Computed values

Q: What does PBEsol+DMFT give for Mn2SeTe in Pmmn, #59 (on the lattice of Cd2SeTe)?
A: The largest lasting moment of a d shell in the paramagnet is 4.537 μB and the largest instantaneous moment of a d shell is 4.574 μB.

Q: What does PBEsol+DMFT give for TiRh4Zn2Ge in P4/mmm, #123?
A: The largest lasting moment of a d shell in the paramagnet is 0.044 μB, the largest instantaneous moment of a d shell is 1.540 μB and the mass enhancement of the quasiparticles is 1.110.

Q: What does PBEsol+DMFT give for V7Cr6 in R-3m, #166?
A: The largest lasting moment of a d shell in the paramagnet is 0.272 μB, the largest instantaneous moment of a d shell is 1.955 μB and the mass enhancement of the quasiparticles is 1.292.

Q: What does PBEsol+DMFT give for CoFe in C2/m, #12 (-1.5% biaxial strain in the (001) plane)?
A: The largest lasting moment of a d shell in the paramagnet is 0.603 μB, the largest instantaneous moment of a d shell is 1.921 μB and the mass enhancement of the quasiparticles is 1.694.

Q: What does PBEsol+DMFT give for Zr2CoNiSb2 in P-4m2, #115?
A: The largest lasting moment of a d shell in the paramagnet is 0.070 μB, the largest instantaneous moment of a d shell is 1.360 μB and the mass enhancement of the quasiparticles is 1.077.

Task: estimate the PBEsol+DMFT result for LiRhSe2 in P-3m1, #164 (at 4 GPa).
Answer: largest lasting moment of a d shell in the paramagnet 0.033 μB and largest instantaneous moment of a d shell 1.162 μB

Task: estimate the PBEsol+DMFT result for Zr3Fe2Cu in P4/mmm, #123.
Answer: largest lasting moment of a d shell in the paramagnet 0.338 μB, largest instantaneous moment of a d shell 1.718 μB and mass enhancement of the quasiparticles 1.281

Q: What does PBEsol+DMFT give for Sn2VMo2Se10 in P-3m1?
A: The largest lasting moment of a d shell in the paramagnet is 1.283 μB, the largest instantaneous moment of a d shell is 2.122 μB and the mass enhancement of the quasiparticles is 1.967.

Task: estimate the PBEsol+DMFT result for HfTiMoPd in P4mm, #99 (+3.6% biaxial strain in the (001) plane).
Answer: largest lasting moment of a d shell in the paramagnet 0.129 μB, largest instantaneous moment of a d shell 1.744 μB and mass enhancement of the quasiparticles 1.117

Task: estimate the PBEsol+DMFT result for Co2PtNi8 in C2/m, #12.
Answer: largest lasting moment of a d shell in the paramagnet 1.280 μB, largest instantaneous moment of a d shell 1.764 μB and mass enhancement of the quasiparticles 2.594

Q: What does PBEsol+DMFT give for PdAu3Sn6 in P3m1 (-2.4% biaxial strain in the (0001) plane)?
A: The largest lasting moment of a d shell in the paramagnet is 0.019 μB, the largest instantaneous moment of a d shell is 0.699 μB and the mass enhancement of the quasiparticles is 1.002.

Q: What does PBEsol+DMFT give for MnAu14Sn in P4/mmm, #123?
A: The largest lasting moment of a d shell in the paramagnet is 3.895 μB and the largest instantaneous moment of a d shell is 3.964 μB.

Q: What does PBEsol+DMFT give for SrVS3 in Cmc21, #36?
A: The largest lasting moment of a d shell in the paramagnet is 0.672 μB, the largest instantaneous moment of a d shell is 1.831 μB and the mass enhancement of the quasiparticles is 1.681.

Task: estimate the PBEsol+DMFT result for Sr2PtNiO6 in R-3, #148 (-1.5% biaxial strain in the (11-20) plane, other dimensions held).
Answer: largest lasting moment of a d shell in the paramagnet 0.190 μB and largest instantaneous moment of a d shell 1.265 μB

Task: estimate the PBEsol+DMFT result for Ta4TiAl3 in Fmmm, #69.
Answer: largest lasting moment of a d shell in the paramagnet 0.302 μB, largest instantaneous moment of a d shell 1.614 μB and mass enhancement of the quasiparticles 1.106

Q: What does PBEsol+DMFT give for Ti2AlC MAX phase in P63/mmc, #194 (+3% biaxial strain in the (10-10) plane)?
A: The largest lasting moment of a d shell in the paramagnet is 0.057 μB, the largest instantaneous moment of a d shell is 1.553 μB and the mass enhancement of the quasiparticles is 1.108.

Q: What does PBEsol+DMFT give for MgMn2B2 in I4/mmm, #139?
A: The largest lasting moment of a d shell in the paramagnet is 0.679 μB, the largest instantaneous moment of a d shell is 2.011 μB and the mass enhancement of the quasiparticles is 1.936.

Task: estimate the PBEsol+DMFT result for TiCoAg in I4mm, #107 (at 7.5 GPa).
Answer: largest lasting moment of a d shell in the paramagnet 0.227 μB, largest instantaneous moment of a d shell 1.621 μB and mass enhancement of the quasiparticles 1.332

Q: What does PBEsol+DMFT give for MoMnAs in F-43m, #216?
A: The largest lasting moment of a d shell in the paramagnet is 0.128 μB, the largest instantaneous moment of a d shell is 1.877 μB and the mass enhancement of the quasiparticles is 1.251.

Task: estimate the PBEsol+DMFT result for TaTi2SiC4 in P3m1, #156 (-4.5% biaxial strain in the (10-10) plane).
Answer: largest lasting moment of a d shell in the paramagnet 0.055 μB, largest instantaneous moment of a d shell 1.481 μB and mass enhancement of the quasiparticles 1.034

Q: What does PBEsol+DMFT give for MnFeZrGe2 in I-4m2, #119?
A: The largest lasting moment of a d shell in the paramagnet is 2.593 μB and the largest instantaneous moment of a d shell is 2.966 μB.

Q: What does PBEsol+DMFT give for TiIrCo4 in F-43m, #216 (+2.4% uniaxial strain along [001], other dimensions held)?
A: The largest lasting moment of a d shell in the paramagnet is 0.644 μB, the largest instantaneous moment of a d shell is 1.604 μB and the mass enhancement of the quasiparticles is 1.859.

Task: estimate the PBEsol+DMFT result for MnAgIn2Te4 in I-42m, #121 (-3% biaxial strain in the (001) plane).
Answer: largest lasting moment of a d shell in the paramagnet 3.877 μB and largest instantaneous moment of a d shell 3.942 μB

Q: What does PBEsol+DMFT give for CuBeSe2 in I-42d, #122?
A: The largest lasting moment of a d shell in the paramagnet is 0.011 μB, the largest instantaneous moment of a d shell is 0.302 μB and the mass enhancement of the quasiparticles is 1.002.

Q: What does PBEsol+DMFT give for YFeIrSi2 in I-4m2, #119?
A: The largest lasting moment of a d shell in the paramagnet is 0.233 μB, the largest instantaneous moment of a d shell is 1.693 μB and the mass enhancement of the quasiparticles is 1.234.

Q: What does PBEsol+DMFT give for O1-NiO2 in P-3m1 (-1.5% uniaxial strain along [0001])?
A: The largest lasting moment of a d shell in the paramagnet is 0.039 μB and the largest instantaneous moment of a d shell is 1.191 μB.

Task: estimate the PBEsol+DMFT result for Cu3VO4 (copper(I) orthovanadate) in P-3m1, #164.
Answer: largest lasting moment of a d shell in the paramagnet 0.000 μB and largest instantaneous moment of a d shell 1.538 μB

Q: What does PBEsol+DMFT give for Mn3FeGe2F12 in C2, #5 (on the lattice of Mn3FeSn2F12)?
A: The largest lasting moment of a d shell in the paramagnet is 4.914 μB and the largest instantaneous moment of a d shell is 4.922 μB.

Task: estimate the PBEsol+DMFT result for Co3PtNi2 in I41/amd (+2.4% biaxial strain in the (001) plane).
Answer: largest lasting moment of a d shell in the paramagnet 1.266 μB, largest instantaneous moment of a d shell 1.763 μB and mass enhancement of the quasiparticles 3.140

Task: estimate the PBEsol+DMFT result for Fe2Pd2Ni5 in C2/m, #12 (+3% biaxial strain in the (010) plane).
Answer: largest lasting moment of a d shell in the paramagnet 2.661 μB and largest instantaneous moment of a d shell 2.845 μB

Task: estimate the PBEsol+DMFT result for Sc2TaMn in Imm2.
Answer: largest lasting moment of a d shell in the paramagnet 0.324 μB, largest instantaneous moment of a d shell 1.912 μB and mass enhancement of the quasiparticles 1.137

Task: estimate the PBEsol+DMFT result for Co4AgRu5 in P4/mmm, #123 (-1% uniaxial strain along [100]).
Answer: largest lasting moment of a d shell in the paramagnet 0.449 μB, largest instantaneous moment of a d shell 1.587 μB and mass enhancement of the quasiparticles 1.562